| crystal | case | functional | remark | electronic adsorption energy ΔE_ads, exothermic negative [eV] |
|---|---|---|---|---|
| imidazole adsorbed on Ru(0001), with a full layer of H in fcc hollows | coverage 0.99 per nm², intact | rev-vdW-DF2 | not checked against measurements | -0.43 |
| Si2H6 adsorbed on bare α-quartz SiO2(0001) with siloxane-bridge termination | coverage 0.70 per nm², intact | RPBE-D3//r2SCAN+rVV10 | not checked against measurements | -0.27 |
| HfCl4 adsorbed on chlorinated monoclinic HfO2(-111), with 2.3 terminal Cl and 6.9 bridging Cl per nm² | coverage 0.76 per nm², intact | RPA@PBEsol//r2SCAN+rVV10 | not checked against measurements | -0.46 |
| adsorbed GeCl4 on the hydroxylated (-111) surface of monoclinic ZrO2, with 4.5 bridging OH groups per nm² | coverage 0.75 per nm², intact | RPBE-D3//r2SCAN+rVV10 | not checked against measurements; a bond of the surface opens | -1.37 |